one Ar atom on free-standing monolayer 1H-WS2 with a vacancy of one W and three of its S neighbours (cut from the upper face), in its well within the opening by r2SCAN+rVV10 (remark: the defect has reconstructed, with an atom moved to another site) -> Δr_S, mean in-plane displacement of the nearest S atoms away from the guest 0.00 Å, largest sheet-atom displacement 0.01 Å, total magnetization 0.00 μ_B